* Zr3SnO8 (space group P-43m), (111) surface: r2SCAN meta-GGA (remark: with the H2O and NH3 split) adsorption energy of H2O on a metal or metalloid ion less that of NH3 -0.27 eV